## Mo2SeTe3, neutral antisite molybdenum on the selenium sublattice in a sheet, 36 atoms per supercell
HSE12 results
density of states within about 0.4 eV of the Fermi level: 0.198 states/eV per atom